Computed values

## Si in place of Hf at the 180° domain wall on (010) in polar orthorhombic (Pca21) Hf0.5Zr0.5O2, with the tetragonal pattern kept and the polar layers in register, cations ordered in planes that alternate along c, at -1% biaxial strain across the polar axis, charge 0, defect at (0, 0, 0) of the non-polar parent's cell, one defect per 53 Å² of wall, wall moving with oxygen staying in its cation tetrahedron
LDA on r2SCAN+rVV10 geometries results
remark: not checked against measurements; the wall slides freely from some places; an upper bound
overall activation energy for the domain wall to cross the defect, easier direction: 0.932 eV
highest overall energy barrier for domain-wall motion past the defect in the harder direction: 0.933 eV

## Sr substituting for Hf at a (011)-oriented head-to-tail 90° domain wall in ferroelectric orthorhombic HfO2 (Pca21), (a,c,b) twin with b and c interchanged, q = -2, defect site (0, 0, 0) in the nonpolar reference cell, 1 defect per 74 Å² of DW, DW migration with each O staying inside its cation tetrahedron
r2SCAN on r2SCAN+rVV10 geometries results
remark: not checked against measurements; the periodic cell distorts the wall's potential step; the wall slides freely from some places; uncorrected for its images' field, which can attract the wall
overall activation energy for the domain wall to cross the defect, easier direction: 0.410 eV
highest overall energy barrier for domain-wall motion past the defect in the harder direction: 0.594 eV